DFT results

α-cristobalite SiO2 cut along the (101) plane and hydroxylated to 4.9 Q³ Si–OH groups per nm², etch step (*O)3SiF + HF(g) + H2O(g) → (*O)2SiF2 + *OH + H2O(g) (HF breaking the Si-O back bond, with H2O as the proton's relay; biaxially strained by -2%), 1.57 nm² cell | transition-state theory on rev-vdW-DF2//r2SCAN+rVV10 (remark: r2SCAN+rVV10 missed its lab check on barriers; the products lie above the transition state) | log10 of the rate constant of crossing the barrier in s⁻¹ (from the adsorbed state, 25 °C) -10.1 | log10 of the rate constant of crossing the barrier in s⁻¹ (from the adsorbed state, 250 °C) -0.9 | log10 of the rate constant of crossing the barrier in s⁻¹ (from the adsorbed state, 600 °C) 4.0
non-crystalline InGaZnO4 with 6.9 surface OH per nm², reaction O-H* + O-SiHCl2* → (O)2SiHCl* + HCl (later ligand exchange; following O-H* + SiHCl3 → O-SiHCl2* + HCl; the grafted Si is bonded to one O of the surface), 1.16 nm² cell | transition-state theory on HSE06-D3(BJ)//r2SCAN+rVV10 (remark: r2SCAN+rVV10 missed its lab check on barriers; may be largely strain; one patch of a glass that a learned potential made) | log10 of the rate constant of crossing the barrier in s⁻¹ (100 °C) 3.2 | log10 of the rate constant of crossing the barrier in s⁻¹ (200 °C) 5.0 | log10 of the rate constant of crossing the barrier in s⁻¹ (300 °C) 6.1 | log10 of the rate constant of crossing the barrier in s⁻¹ (400 °C) 7.0
H/Ge(001)-(2×1), H-covered everywhere but the reaction site, reaction BCl2* + H* → BCl* + HCl(g) (elimination from an adsorbed fragment; the group's Cl leaves with the other site's H, and its B atom bonds to that site) at the two atoms of one dimer (Ge-BCl2 and Ge-H), 2.56 nm² cell | transition-state theory on HSE06-D3(BJ)//r2SCAN+rVV10 (remark: not checked against measurements) | log10 of the rate constant of crossing the barrier in s⁻¹ (300 °C) -8.2 | log10 of the rate constant of crossing the barrier in s⁻¹ (400 °C) -5.0 | log10 of the rate constant of crossing the barrier in s⁻¹ (500 °C) -2.6
otherwise H-covered Si(110), reaction Ga(CH3)2* + H* → GaCH3* + CH4(g) (elimination from an adsorbed fragment; the group's CH3 leaves with the other site's H, and its Ga atom bonds to that site) at two bonded surface atoms (Si-Ga(CH3)2 and Si-H), 1.25 nm² cell | transition-state theory on r2SCAN+rVV10 (remark: not checked against measurements) | log10 of the rate constant of crossing the barrier in s⁻¹ (400 °C) -1.8 | log10 of the rate constant of crossing the barrier in s⁻¹ (600 °C) 1.6 | log10 of the rate constant of crossing the barrier in s⁻¹ (800 °C) 3.8 | log10 of the rate constant of crossing the barrier in s⁻¹ (1000 °C) 5.2
CaF2(111) facet, ligand transfer F* + Sn(acac)2 → acac* + SnF(acac), which hands acac to a top Ca atom (originally bonded to 7 F), 1.52 nm² cell | transition-state theory on rev-vdW-DF2//r2SCAN+rVV10 (remark: r2SCAN+rVV10 missed its lab check on barriers; a higher saddle may lie on the way; a lower path may exist; the products lie above the transition state) | log10 of the rate constant of crossing the barrier in s⁻¹ (from the adsorbed state, 150 °C) 3.5 | log10 of the rate constant of crossing the barrier in s⁻¹ (from the adsorbed state, 250 °C) 5.2 | log10 of the rate constant of crossing the barrier in s⁻¹ (from the adsorbed state, 350 °C) 6.4
otherwise unpassivated Si(001)-(2×1) with Ge in the topmost layer, reaction Si2H5* → SiH2* + SiH3* (decomposition of an adsorbed fragment; the group's SiH3 moves to a surface Ge atom that is three or more bonds from its site, and its Si atom bonds to a surface Ge atom that is two bonds from its site) at the two atoms of one dimer (Ge-Si2H5 and Ge-H), 2.36 nm² cell | transition-state theory on rev-vdW-DF2//r2SCAN+rVV10 (remark: r2SCAN+rVV10 missed its lab check on barriers; a lower path may exist; a state with two lone dangling bonds may have a lower, spin-polarized form; the reference surface relaxed to a lower form) | log10 of the rate constant of crossing the barrier in s⁻¹ (600 °C) 0.4
clean AlAs(110), reaction Te (adatom) + As (top layer) → Te (top layer) + As (adatom) (an adatom's exchange into the top layer), 1.36 nm² cell | transition-state theory on ωB97M-V//r2SCAN+rVV10 (remark: not checked against measurements) | log10 of the rate constant of crossing the barrier in s⁻¹ (400 °C) 7.4 | log10 of the rate constant of crossing the barrier in s⁻¹ (550 °C) 8.3 | log10 of the rate constant of crossing the barrier in s⁻¹ (700 °C) 9.0
W(110) with 0.9 F per nm² on its terrace, etch step *WO2F + *F → WO2F2(g) (the W is an adatom, and takes F from the terrace), 1.13 nm² cell | transition-state theory on r2SCAN+rVV10 (remark: not checked against measurements; a higher saddle may lie on the way; the products lie above the transition state; the saddle may be that of another motion) | log10 of the rate constant of crossing the barrier in s⁻¹ (25 °C) 8.5 | log10 of the rate constant of crossing the barrier in s⁻¹ (250 °C) 10.3 | log10 of the rate constant of crossing the barrier in s⁻¹ (600 °C) 11.2
clean tantalum (110) surface, reaction ZnEt* → Zn* + Et* (further dissociation; following ZnEt2 → ZnEt* + Et*; the grafted Zn is bonded to three Ta of the surface), 1.23 nm² cell | transition-state theory on r2SCAN+rVV10 (remark: not checked against measurements) | log10 of the rate constant of crossing the barrier in s⁻¹ (100 °C) 8.4 | log10 of the rate constant of crossing the barrier in s⁻¹ (200 °C) 9.2 | log10 of the rate constant of crossing the barrier in s⁻¹ (300 °C) 9.7 | log10 of the rate constant of crossing the barrier in s⁻¹ (400 °C) 10.0
GaN (10-10) (clean, 1 Si in nearest like top-layer site not bonded to reaction site), reaction NH3(g) → NH2* + H* (dissociative adsorption; NH2 goes to the Ga atom and H to the N atom) at two bonded surface atoms (bare Ga and bare N), 1.32 nm² cell | transition-state theory on rev-vdW-DF2//r2SCAN+rVV10 (remark: r2SCAN+rVV10 missed its lab check on barriers; the adsorbed state is at another site) | log10 of the rate constant of crossing the barrier in s⁻¹ (from the adsorbed state, 700 °C) 7.9 | log10 of the rate constant of crossing the barrier in s⁻¹ (from the adsorbed state, 900 °C) 8.9 | log10 of the rate constant of crossing the barrier in s⁻¹ (from the adsorbed state, 1100 °C) 9.6
bixbyite-structured Y2O3 (111) surface without adsorbates, etch step *OH + *OH → *O + H2O(g) (H2O forming from OH and a neighbouring OH; once the site has reacted with 2 HBr), 1.94 nm² cell | transition-state theory on HSE06-D3(BJ)//r2SCAN+rVV10 (remark: not checked against measurements; the initial surface may have a lower form; the products lie above the transition state; the saddle may be that of another motion) | log10 of the rate constant of crossing the barrier in s⁻¹ (25 °C) -24.2 | log10 of the rate constant of crossing the barrier in s⁻¹ (250 °C) -8.0 | log10 of the rate constant of crossing the barrier in s⁻¹ (600 °C) 0.5
otherwise uncovered (110) surface of GaAs, reaction H* + H* → H2(g) (recombinative desorption) at two bonded surface atoms (Ga-H and Bi-H), 1.35 nm² cell | transition-state theory on r2SCAN+rVV10 (remark: this method missed its lab check on barriers) | log10 of the rate constant of crossing the barrier in s⁻¹ (400 °C) 8.0 | log10 of the rate constant of crossing the barrier in s⁻¹ (550 °C) 8.9 | log10 of the rate constant of crossing the barrier in s⁻¹ (700 °C) 9.5
ZnF2 (110) with one ZnF2 unit added, ligand transfer F* + BCl3 → Cl* + BFCl2, which hands Cl to the added Zn atom (originally bonded to 5 F), 1.65 nm² cell | transition-state theory on ωB97M-V//r2SCAN+rVV10 (remark: r2SCAN+rVV10 missed its lab check on barriers; the products lie above the transition state) | log10 of the rate constant of crossing the barrier in s⁻¹ (from the adsorbed state, 150 °C) 11.4 | log10 of the rate constant of crossing the barrier in s⁻¹ (from the adsorbed state, 250 °C) 11.8 | log10 of the rate constant of crossing the barrier in s⁻¹ (from the adsorbed state, 350 °C) 12.0
β-Si3N4(0001) with a mixed termination of 6.0 NH and 6.0 F per nm², etch step (*N)SiF3 + HF(g) + H2O(g) → *NH + H2O(g) + SiF4(g) (HF breaking the last Si-N back bond, with H2O as the proton's relay; once the site has reacted with 2 HF), 1.50 nm² cell | transition-state theory on r2SCAN+rVV10 (remark: this method missed its lab check on barriers) | log10 of the rate constant of crossing the barrier in s⁻¹ (from the adsorbed state, 25 °C) -8.7 | log10 of the rate constant of crossing the barrier in s⁻¹ (from the adsorbed state, 250 °C) -0.5 | log10 of the rate constant of crossing the barrier in s⁻¹ (from the adsorbed state, 600 °C) 3.7
α-PdCl2(110), ligand transfer Cl* + Zn(C2H5)2 → C2H5* + ZnCl(C2H5), which hands C2H5 to a top Pd atom (originally bonded to 4 Cl), 1.55 nm² cell | transition-state theory on r2SCAN+rVV10 (remark: this method missed its lab check on barriers) | log10 of the rate constant of crossing the barrier in s⁻¹ (from the adsorbed state, 150 °C) 4.2 | log10 of the rate constant of crossing the barrier in s⁻¹ (from the adsorbed state, 250 °C) 5.8 | log10 of the rate constant of crossing the barrier in s⁻¹ (from the adsorbed state, 350 °C) 6.9
otherwise clean GaAs(001)-β2(2×4), reaction Al(CH3)2* → AlCH3* + CH3* (decomposition of an adsorbed fragment; the group's CH3 moves to a surface Ga atom that is two bonds from its site, and its Al atom bonds to a surface As atom that is bonded to its site) at a threefold atom at the trench's edge and the dimer atom that it bears (Ga-CH3 and As-Al(CH3)2), 2.55 nm² cell | transition-state theory on rev-vdW-DF2//r2SCAN+rVV10 (remark: r2SCAN+rVV10 missed its lab check on barriers; the surface rearranged as it relaxed) | log10 of the rate constant of crossing the barrier in s⁻¹ (400 °C) 3.7 | log10 of the rate constant of crossing the barrier in s⁻¹ (550 °C) 5.3 | log10 of the rate constant of crossing the barrier in s⁻¹ (700 °C) 6.3
otherwise H-covered C(001)-2×1 (diamond), reaction F* + H* → HF(g) (recombinative desorption) at the two atoms of one dimer (C-F and C-H), 1.01 nm² cell | transition-state theory on RPBE//r2SCAN+rVV10 (remark: r2SCAN+rVV10 missed its lab check on barriers) | log10 of the rate constant of crossing the barrier in s⁻¹ (700 °C) 0.1 | log10 of the rate constant of crossing the barrier in s⁻¹ (900 °C) 2.7 | log10 of the rate constant of crossing the barrier in s⁻¹ (1100 °C) 4.5
GaP(110) (clean surface), reaction PH2C(CH3)3(g) → PHC(CH3)3* + H* (dissociative adsorption; PHC(CH3)3 goes to the Ga atom and H to the P atom) at two bonded surface atoms (bare Ga and bare P), 1.25 nm² cell | transition-state theory on r2SCAN+rVV10 (remark: this method missed its lab check on barriers) | log10 of the rate constant of crossing the barrier in s⁻¹ (from the adsorbed state, 400 °C) 3.8 | log10 of the rate constant of crossing the barrier in s⁻¹ (from the adsorbed state, 550 °C) 5.5 | log10 of the rate constant of crossing the barrier in s⁻¹ (from the adsorbed state, 700 °C) 6.7
ScF3(100) at its fivefold site, ligand transfer F* + BBr3 → Br* + BFBr2, which hands Br to a top Sc atom (originally bonded to 5 F), 1.62 nm² cell | transition-state theory on RPBE//r2SCAN+rVV10 (remark: r2SCAN+rVV10 missed its lab check on barriers; a higher saddle may lie on the way; a lower path may exist; the saddle covers only a later part of the step) | log10 of the rate constant of crossing the barrier in s⁻¹ (from the adsorbed state, 150 °C) 9.3 | log10 of the rate constant of crossing the barrier in s⁻¹ (from the adsorbed state, 250 °C) 10.0